Computed values

B2AsSb (R3m), in the unit cell of B2PSb by DFT (PBEsol) -> me* 0.29 m_e
β-tridymite SiO2 (P6_3/mmc), under +3% shear between [1-100] and [11-20] by DFT (PBEsol) -> me* 0.59 m_e; vs measured: SiO2 (amorphous): electron mass = 0.5 m_e (film, tunnelling effective mass, thermally grown thin oxide, Fowler-Nordheim tunnelling)
Cd6STe5 (P-4m2) by r2SCAN meta-GGA -> me* 0.09 m_e
Pb3Hf2S7 (I4/mmm) by DFT (PBEsol) -> me* 0.27 m_e
Al3PAs2 (P3m1), +1% biaxial strain in the (11-20) plane by DFT (PBE) (remark: doubtful) -> me* 0.33 m_e
Ca3SnI8 (P3m1) by r2SCAN meta-GGA -> me* 0.44 m_e
ordered Mg0.25Cd0.5Zn0.25S (P3m1), [1-100] axis strained uniaxially by +2% by DFT (PBEsol) -> me* 0.17 m_e
ordered Ba0.5Ca0.5TiO3 (P4/mmm), [110] axis strained uniaxially by -0.8% by r2SCAN meta-GGA -> me* 0.62 m_e
In4Ga2Se5S, sheet, -1.5% biaxial strain in its plane by DFT (PBEsol) -> me* 0.19 m_e
ordered In0.5Ga0.5N (P3m1), -1.5% (11-20) biaxial strain by DFT (PBE) (remark: doubtful: the gap is so narrow that the bands may be inverted) -> me* 0.05 m_e
ScInO3 (R3c) by DFT (PBE) -> me* 0.40 m_e
Hf4S7Se (R3m) by RPBE -> me* 0.28 m_e
Cs2SiSe3 (C2/m), under +1.8% shear between [001] and [010] by DFT (PBEsol) -> me* 1.20 m_e
AgLi2CuS2 (P-6m2) by DFT (PBEsol) (remark: doubtful: the gap is so narrow that the bands may be inverted) -> me* 0.10 m_e
SrAl2Se4 (Cccm), in the unit cell of SrGa2Se4 by rSCAN (remark: doubtful) -> me* 0.23 m_e
Al3B5N8 (Pmm2), at 0.5 GPa by rev-vdW-DF2 (remark: doubtful) -> me* 0.79 m_e
PbCdSSe (P3m1), [11-20] axis strained uniaxially by -0.5% by r2SCAN meta-GGA (remark: doubtful) -> me* 0.28 m_e
InAu7O4 (C2/m) by DFT (PBE) -> me* 0.73 m_e
ZnIn2O4 (Pnma), [100] axis strained uniaxially by -2.4% by DFT (PBEsol) -> me* 0.23 m_e
InGa2P2As (P3m1) by DFT (PBEsol) -> me* 0.06 m_e
Ga2AlN3 (P3m1), at 6 GPa by DFT (PBEsol) -> me* 0.24 m_e
Na2Zn2CSe (P4mm), +3% uniaxial strain along [110] by PBE+D3(BJ) -> me* 0.12 m_e
ZnIn2Se2Te2 (C2) by DFT (PBEsol) -> me* 0.09 m_e
KZnCO3F (P-6m2), in the unit cell of KCdCO3F by r2SCAN meta-GGA -> me* 0.41 m_e
ordered Ga0.5Al0.5P (R3m), under +2.4% shear between [0001] and [1-100] by DFT (PBE) (remark: doubtful: the cell may not be fully relaxed) -> me* 0.27 m_e
ordered Sn0.5Si0.5O2 (P2), +1.5% axial strain along [010] at fixed cross-section by DFT (PBE) -> me* 0.52 m_e
PbSc2ZrO6 (I-42m) by DFT (PBEsol) -> me* 1.52 m_e
ordered Sn0.5Ge0.5N (Ima2), -2.25% biaxial strain in (001), no Poisson relaxation by DFT-LDA -> me* 0.26 m_e
GeO2 (I-4m2) by r2SCAN+D3(BJ) -> me* 0.52 m_e
In2Ga3AlN6 (Cm), -1.5% (001) biaxial strain by DFT-LDA -> me* 0.14 m_e
ordered Sn0.2Si0.8C (R3m) by GFN1-xTB (tight binding) -> me* 0.66 m_e
Ba3ZrTi2O9 (P4/mmm) by DFT (PBEsol) -> me* 0.64 m_e